Compound & Space group & Case & Theory & Remark & Result \\
\hline
MnTiCl₆ & R3̄, #148 & shear strain of +2.25% between the [112̄0] and [0001] directions & DD-RSH-CAM & - & calculated Eg 3.7 eV \\
magnesium orthogermanate & I4/mmm, #139 & - & r2SCAN & - & formation enthalpy -2.2 eV atom⁻¹ \\
SnSi₂O₆ & C222, #21 & under 5 GPa & HSE06@PBE & - & calculated Eg^dir 5.306 eV \\
BeMnS2 & I-42d & at 1.5 GPa & PBEsol & - & electron effective mass 2.48 m0 \\
2H-strontium nickelate & - & (112̄0) biaxial strain, ε = +0.8% & PBEsol & - & average volume per atom 12 A^3/atom \\
Ti6CoPt & I4/mmm & +2% biaxial strain in the (001) plane, other dimensions held & HSE06 & - & calculated Eg 0.0 eV \\
Ga₃PAsSb & P3m1, #156 & 17% unlike-species pairs, P3m1 ordering & r2SCAN & - & D_calc 5.066 g/cm3; mean nearest-neighbor separation 2.445 Å; lattice parameter a 4.070 Å; lattice parameter c 39.92 Å \\
Pb₃STe₂ & Immm, #71 & under biaxial strain of +3% in the (010) plane, other dimensions fixed & PET-OMat-S (machine-learned potential) & - & ΔE vs. the undeformed cell 18.92 meV/atom; mean in-plane normal stress in the tension-positive convention 2.831 GPa \\
MgLi2SiSe4 & I-42m & - & r2SCAN-L & - & formation enthalpy -1.1 eV atom⁻¹ \\
Rb2SiSb2 & Ibam & +1% biaxial strain in the (010) plane & HSE06 & - & lattice parameter a 7.750 Å; unit-cell edge length b 14.62 Å; lattice parameter c 7.103 Å; D_calc 3.651 g/cm3; mean nearest-neighbor separation 3.057 Å; minimum distance from Si to its nearest neighbors 2.612 Å \\
MgNiGa & I4mm, #107 & - & PBEsol & without LO-TO splitting & highest phonon wavenumber at q = 0 (without LO–TO splitting) 304 cm^-1 \\
HgPbS₂ & P4̄m2, #115 & - & PBEsol & - & formation enthalpy -0.2 eV atom⁻¹ \\
Rb₂NbCl₆ & Fm3̄m, #225 & - & BEEF-vdW & - & calculated Eg 0.0 eV \\
Ti₃Si₅C₈ & P3m1, #156 & - & sX-LDA & - & calculated Eg^dir 1.264 eV \\
CoIr₂In₃ & P3̄m1, #164 & at the lattice parameters of CoNi₂In₃ & LDA & - & magnetization M 0.1 Bohr magnetons per atom \\
magnesium indium selenide & I4̄, #82 & - & LDA & doubtful: it includes the strain energy of another functional's geometry & formation enthalpy -0.7 eV atom⁻¹ \\